DFT results

Compound & Case & Theory & Remark & Result \\
\hline
a-In-Ga-O (cation ratio In:Ga = 1:2) & O atom (neighbours Ga at 1.82 Å (which has 4 O), In at 2.17 Å (5 O), Ga at 2.17 Å (5 O), In at 2.29 Å (6 O)), defect-free, quenched sample 6, 1 eV broadening, energy scale calibrated to ZnO's measured peak & LAK with a full core hole on r2SCAN geometries & such values missed their lab check; a learned potential made the glass & onset of the O K-edge absorption (where the cross-section reaches 0.25 Mb) 532.12 eV; centroid of the O K-edge absorption (over 528 to 548 eV) 538.57 eV; peak energy of the O K-edge absorption (1st of 2 peaks) 533.9 eV; peak energy of the O K-edge absorption (2nd of 2 peaks) 537.9 eV \\
diamond (carbon) & substitutional Ir atom, net spin 0 μB at charge +1 and 1 μB at charge 0 & hybrid DFT (HSE06) & - & mass-weighted displacement ΔQ between the charge states (+1/0) 1.80 amu^½ Å; largest displacement of an atom between the charge states (+1/0) 0.13 Å \\
m-hafnium oxide & complex of a Ca substitutional on Hf and a N substitutional on O, charge +1, spin 1, on the O site with 3 Hf at a mean 2.08 Å, about C1 symmetry, nucleus: Hf with 7 O at 2.06 to 2.30 Å and 1 N at 2.93 Å, 2.93 Å from the atom with the most spin & DD-PBE0 on HSE06 geometries & the isotropic part lacks core polarization & isotropic ¹⁷⁷Hf hyperfine coupling a 7.56 MHz; axial ¹⁷⁷Hf hyperfine coupling b (A∥ = a + 2b) 0.88 MHz \\
amorphous In-Ga-Zn oxide (In:Ga:Zn = 1:1:2) & In atom (bonded to 6 O; 3.66 Å from the defect) at interstitial H (charge -1; as H on metal; nearest metals Zn at 1.7 Å, Zn at 1.8 Å, Zn at 2.8 Å, Zn at 3.0 Å and In at 3.0 Å) & LAK on r2SCAN geometries & such values missed their lab check, which had only other elements; a learned potential made the glass; usually not the lowest form at this charge & quadrupole coupling C_Q of ¹¹⁵In -258 MHz \\